Simulation summary

CH3C(C)C(C)CHCHCC adsorbate on Ru(0001) by optB88-vdW//rev-vdW-DF2 (remark: the same calculation in rev-vdW-DF2 missed its lab check) -> energy of formation from CH4(g) and H2(g) 8.91 eV